low-density non-crystalline InGaZnO4 (mass density 5.53 g/cm³), Zn atom (bonded to 4 O and 1 H; to 4 O without the defect; 1.81 Å from the defect) at an O vacancy holding two H (charge 0; as two H on metals; the missing O was bonded to 3 In and 1 Ga; nearest metals Ga at 1.9 Å, In at 2.3 Å, In at 2.4 Å, In at 2.8 Å and In at 3.6 Å) | LAK on r²SCAN geometries (remark: such values missed their lab check; a learned potential made the glass; includes a lasting rearrangement of the glass; the sign means little, as η is near 1) | ⁶⁷Zn quadrupolar coupling constant C_Q: 7.1 MHz